Calculated properties

Formula  Case  Functional  Strongest attractive force pulling the zinc atom back towards the surface [eV/Å]  Outward z-displacement of Zn at max. force [Å]  Polar ejection angle θ as the Zn clears the surface [degrees]  E_∥ of Zn as it clears the surface [eV]  Slab KE as Zn clears the surface [eV]  Maximum atomic displacement in the slab as the Zn atom clears the surface [Å]
bare zinc-blende ZnS(110)  recoil ejection of Zn from the surface, kick along the outward normal to the Zn atom, which has 3 Zn-S bonds to the surface and lies 0.56 Å below the highest atom, 1.22 nm² cell at 0 K, one trajectory after a recoil of 7.413 eV  r2SCAN molecular dynamics  2.95  1.84  51  0.31  1.13  0.51